When the (010) surface plane of Tl4InI5 (thallium indium iodide) [Immm] (t_film = 13.7 Å) is calculated with PET-OMAD-S (machine-learned potential), the surface energy is 0.07 J m-2.
When LaSc5Al4 intermetallic [P4/mmm] is calculated with vdW-DF3-opt2, the density of states N(E) averaged over approximately E_F ± 0.2 eV is 0.599 states/eV per atom.
We ran PBEsol on H_i^0 in GeSiC [P1] (48-site supercell, all Δμ = 0 relative to the elemental phases) and found that its formation energy E_f is 0.20 eV.
When Pt_Pd in NbPdSi (niobium palladium silicide) [Pnma] (on 1 of 8 sublattice sites) is calculated with HSE06, the substitution energy is -0.46 eV.